PBEsol predicts that HfZrMo2Si2 (space group Pmc21) has an electronic DOS in a window of about ±0.4 eV centered on the Fermi energy of 0.457 states/eV per atom.

LDA gives YCI (space group C2/m) a ΔH_f of -1.1 eV/atom.

PBEsol predicts that the (010) facet of Pt2Si (space group Pnma) (7.3 Å film) has a work function φ of 5.0 eV. Experimentally, Pt2Si (I4/mmm) has a work function of 5.6 eV.

PBEsol predicts that a neutral Al vacancy in In3AlP4 (space group Pmm2) (32-atom cell, from the pure elements) (remark: doubtful: it includes the strain energy of another functional's geometry) has a ΔE_f of 5.1 eV.

PBE+D3(BJ) predicts that HfVS4 (space group P2/m) has a magnetic moment of 0.2 μB/atom.

PET-MAD-S 1.6 (machine-learned potential) predicts that In8SeS7 (space group Cm) has a v_t (polycrystal) of 2.007 km/s and a θ_D from elastic constants of 226.2 K.

PBEsol gives a neutral native platinum interstitial (Pt_{i}) in PtTe2 (space group P-3m1) (27-atom cell, Pt-rich) a ΔE_f of 1.2 eV.

HSE06@PBE predicts that the (0001) facet of rh-In2O3 (7.3 Å film) has an ionization energy of 7.6 eV. In experiments on In2O3 (Ia-3), the ionisation energy is 8.15 eV.

PBEsol gives MnCoAs (space group P4/nmm) (remark: doubtful) an electronic DOS in a window of about ±0.2 eV centered on the Fermi energy of 0.342 states/eV per atom and a spin polarization near E_F of -22.93 %.

PBEsol gives the (100) facet of PtNiGe2 (space group Pmn21) (5.4 Å film) a γ_surf of 1.5 J m⁻².

PBEsol predicts that the (11-20) facet of Zn2SeTe (space group R3m) (4.1 Å film) has a conduction band minimum below the vacuum level of 3.2 eV.

PBE gives the (100) surface of rutile HfO2 (space group P42/mnm) (9.7 Å film) a conduction band minimum below the vacuum level of 3.6 eV. When HfO2 (phase not stated) is measured, the electron affinity is 2.7 eV.

WC predicts that the (100) surface of LaAl4 (space group I4/mmm) (6.5 Å film) has a calculated E_gap of 0.0 eV.

PET-OMat-S (machine-learned potential) predicts that the (110) facet of RuNi2Si6 (space group Immm) (9.5 Å film) has a γ_surf of 1.2 J m⁻².

PET-MAD-S 1.6 (machine-learned potential) gives the (100) surface of matlockite (PbFCl) (space group P4/nmm) (6.1 Å film) a γ_surf of 0.4 J m⁻².

optB88-vdW gives substitutional mercury on the indium site (Hg_{In}) in InH2F (space group P4/mmm) (1 in 8) an electronic DOS in a window of about ±0.4 eV centered on the Fermi energy of 0.063 states/eV per atom.

PBEsol gives Th3Co3SnPb2 (space group Amm2) a mean atomic volume of 21 Å^3/atom.

PBE gives TiVO4 (space group P-421m) a ΔH_f of -2.7 eV/atom.

vdW-DF gives the (110) facet of Fe2PtPd (space group Pmmm) (6.5 Å film) (remark: doubtful: it includes the strain energy of another functional's geometry) a γ_surf of 1.6 J m⁻².

r2SCAN gives substitutional nickel on the silicon site (Ni_{Si}) in ZrCuSiAs (space group P4/nmm) (12.5% Ni) an electronic DOS in a window of about ±0.4 eV centered on the Fermi energy of 0.239 states/eV per atom.

EAM (force field) gives the (001) facet of Al2Cu (space group P2/m) (13.2 Å film) a γ_surf of 1.3 J m⁻².

PBE+D3(BJ) predicts that neutral phosphorus on the aluminum site (P_{Al}) in InGaAlP3 (space group P3m1) (24-atom cell, from the pure elements) (remark: doubtful: it includes the strain energy of another functional's geometry) has a ΔE_f of 2.7 eV.

PBEsol predicts that MgCdSeS (space group Cm) has a bulk elastic modulus of 54 GPa.

optB86b-vdW gives the (001) surface of B20 NiSi (space group P213) (9.0 Å film) a work function φ of 4.9 eV. In experiments on NiSi (Pnma), the work function is 4.82 eV.

LDA gives the (001) surface of rock-salt TiN (space group Fm-3m) (12.6 Å film) a work function φ of 3.2 eV. Experimentally, TiN (Fm-3m) has a work function of 3.74 eV.

r2SCAN predicts that a neutral Te-on-Ge antisite in GeSb2Te4 (space group R-3m) (28-atom cell) has a mean outward relaxation of the nearest neighbours around the defect of 0.115 Å and a greatest distance moved by any host atom of 0.115 Å.

PET-OMat-S (machine-learned potential) gives Li3Cd (space group Fm-3m) a mean atomic volume of 18 Å^3/atom.

LDA predicts that the (110) facet of rutile TiO2 (6.5 Å film) has a conduction band minimum below the vacuum level of 5.5 eV. As measured, TiO2 (rutile, P42/mnm) has an electron affinity of 4 eV (single crystal, vacuum-reduced n-type, derived using Au work function 4.9 eV, Au Schottky barrier height).

PBEsol predicts that the (110) facet of rock-salt PbTe (18.2 Å film) has an ionization energy of 4.7 eV. Measurements on PbTe (Fm-3m) find an ionisation energy of 5 eV (sum of gap and electron affinity).

PBE+D3(BJ) gives a sheet of Sb2Te3 (space group R-3m) (2 layers) an ionization energy of 4.6 eV.

Stillinger-Weber (force field) predicts that the (010) facet of Hg3Se2Te (space group Imm2) (6.8 Å film) has a γ_surf of 0.5 J m⁻².

PBEsol gives a neutral native carbon interstitial (C_{i}) in NbMo2CN2 (space group P-6m2) (24-atom cell, from the pure elements) a ΔE_f of 5.7 eV.